Simulation summary

Within PET-OMat-S (machine-learned potential), K5PS (P4/mmm) is found to have an E_form of -0.55 eV/atom. cesium sodium titanium oxide (CsNaTiO₃) (Cmcm, orthorhombic) was studied in SCAN (remark: doubtful: it includes the strain energy of another functional's geometry), where its E_form equals -2.70 eV/atom.